## CdHgZn3S5 (R3m), (11-20) surface, 7.8 Å film
rev-vdW-DF2 results
ionization potential (IP): 5.95 eV